Simulation summary

Compound & Case & Method & Remark & Result \\
\hline
hydroxylated α-Al2O3(1-102) (4.1 terminal OH/nm², 4.1 bridging OH/nm²) & surface Al atom (bonded to 5 O, and to F of the adsorbate; 1.6 Å below the adsorbate-free surface's top heavy atom) beside reacted HF (split into F (on Al) and H (on O)), adsorbate coverage of 0.82 per nm² & PBEsol ΔSCF on r2SCAN+rVV10 geometries & its lab check passed, but had no case like this; other products may be lower & XPS chemical shift of Al 2p3/2 from the substrate component 0.38 eV \\
amorphous Ga-Zn oxide (Ga:Zn = 1:5) & O atom (bonded to 2 Ga and 1 Zn; 2.88 Å from the defect) at an O vacancy (charge 0; the missing O was bonded to 1 Ga and 3 Zn; nearest metals Ga at 1.6 Å, Zn at 1.7 Å, Zn at 2.6 Å, Zn at 2.8 Å and Ga at 3.2 Å) & LAK on r2SCAN geometries & such values missed their lab check; a learned potential made the glass & ¹⁷O quadrupole coupling C_Q (eQV_zz/h) 5.30 MHz \\